Simulation summary

With DFT-PBEsol, we obtain for RbCuCoTe2 (#119) an atomic volume of 25.0 A^3/atom.
With DFT-r2SCAN, we obtain for La4In5O13 (#55) an atomic volume of 14.2 A^3/atom.
With r2SCAN+D3(BJ), we obtain for Lu2CCl2 (#166) (+1% strain applied along the [1-100] axis) a mh* (harmonic average over directions) of 1.027 m_0, an E(ε) − E(0) of 0.754 meV atom⁻¹ and a uniaxial normal stress (compression negative) of 1.520 GPa.
With DFT-PBEsol, we obtain for Li4Zn5 (#139) an atomic volume of 14.0 A^3/atom.
Calculations on Ta5WTi4 (#123) (at a pressure of 3 GPa) with DFT-r2SCAN yield an a of 3.222 Å, a cell length c of 16.37 Å, a density ρ of 12.51 g cm⁻³, a mean nearest-neighbour (NN) spacing of 2.791 Å and an average nearest-neighbor distance at the 8-coordinate Ti site of 2.816 Å.
With DFT-HSE06, we obtain for Sc3VC2P2 (#164) an atomic volume of 14.1 A^3/atom.
With r2SCAN+D3(BJ), we obtain for ZrTiSnS6 (#146) (+1% (0001) biaxial strain) an atomic volume of 22.0 A^3/atom.
Calculations on HfTiMo2Si4 (Pmm2) with DFT-r2SCAN yield a longest center-to-vertex distance in the Hf coordination polyhedron of 3.183 Å.
Calculations on TiNb2 (Cmcm) (-2% biaxial strain in the (100) plane) with DFT-HSE06 yield a density of electronic states g(E) within roughly 0.2 eV on either side of the Fermi level of 1.047 states/eV per atom, an E(ε) − E(0) of 10.70 meV atom⁻¹ and an average in-plane stress (tensile positive) of -4.132 GPa.
With PBEsol+D3(BJ), we obtain for Hf2NbMo3 (#166) (-2% (0001) biaxial strain) an atomic volume of 17.1 A^3/atom.
With DFT-r2SCAN, we obtain for LiScPb2O6 (#146) an atomic volume of 12.6 A^3/atom.
Calculations on Na2InAlTe4 (#82) with WC yield an E_form of -0.60 eV/atom.
Calculations on MoAu3 (#139) with MS-B86bl (remark: doubtful: it includes the strain energy of another functional's geometry) yield an E_form of 0.30 eV/atom.
Calculations on Ga2BiSbO8 (#71) (in the In2BiSbO8 lattice) with DFT-PBEsol yield a K0 of 74 GPa.
With DFT (LDA), we obtain for C18H8Se4 (#14) a computed lowest direct bandgap of 1.740 eV.
Calculations on Sn3Sb2Se6 (#162) (shear strain of +0.75% between the [11-20] and [0001] directions) with DFT-HSE06 yield a density of electronic states g(E) within roughly 0.4 eV on either side of the Fermi level of 0.096 states/eV per atom.